Compound, Symmetry, Functional, D(EF) [per eV per atom]
intermetallic Ba3CuZn3, "C2/m, monoclinic", r²SCAN, 0.68